Computed values

compound & method & d$_{max}$(Ir-C) within the adsorbate [Å] \\
\hline
Ir(CH$_{3}$C(O)CHC(CH$_{2}$)O)(CO)$_{2}$ on Ir(100) & rev-vdW-DF2 & 2.06 \\